First-principles data

crystal & space group & method & average partial charge on lanthanum by Bader partitioning [e] & average partial charge on rhodium by Bader partitioning [e] & average partial charge on zinc by Bader partitioning [e] & average partial charge on germanium by Bader partitioning [e] \\
\hline
LaRhZnGe₂ & No. 119 & r2SCAN & 1.52 & -0.75 & 0.24 & -0.50 \\